Computed values

We ran HSE06 with spin-orbit coupling where it matters, averaged at 300 K, over all directions on tetragonal CuBe2AlTe4 [#82] and found that its mean hole mass in HSE06 is 0.44 mₑ.

When Be2SeS [P63mc] is calculated with HSE06 with spin-orbit coupling where it matters, averaged at 300 K, over all directions, the mean hole mass in HSE06 is 0.50 mₑ.

We ran HSE06 with spin-orbit coupling where it matters, averaged at 300 K, over all directions on CaBePF [R-3m] (carriers: holes) and found that its mean hole mass in HSE06 is 0.81 mₑ.

We ran HSE06 with spin-orbit coupling where it matters, averaged at 300 K, over all directions on monoclinic HgCdAl4Te8 [#5] (carriers: holes) and found that its mean hole mass in HSE06 is 0.47 mₑ.